| Compound | Symmetry | System | Functional | Remark | Result |
|---|---|---|---|---|---|
| cubic Y2O3 | Ia-3 | Hf on Y's site next to Si on Y's site, charge -2, on the Y site with 6 O at 2.25 to 2.33 Å and the Y site with 6 O at 2.28 Å, atom: Si with 2 O at 1.77 to 1.81 Å, part of the defect | r2SCAN ΔSCF | such values missed their lab check; the frozen core may make Si's shifts 10 to 20% too large | core-level Si 2p binding-energy shift (relative to Si on Y's site at charge +1) -4.23 eV; initial-state part of the Si 2p shift (relative to Si on Y's site at charge +1) -3.09 eV; final-state (screening) part of the Si 2p shift (relative to Si on Y's site at charge +1) -1.14 eV |
| baddeleyite (ZrO₂) | - | Si–Al complex (Si_Zr–Al_Zr), charge -1, atom: Si with 4 O at 1.65 to 1.67 Å, part of the defect | PBEsol ΔSCF on r2SCAN geometries | such values missed their lab check; the frozen core may make Si's shifts 10 to 20% too large | core-level Si 2p binding-energy shift (relative to Si on Zr's site at charge 0) -0.60 eV |